Computed values

When lithium iron nitride (Li11Fe2N7) [C2, monoclinic] is calculated with r2SCAN, the mean atomic volume is 9.1 Å3/atom.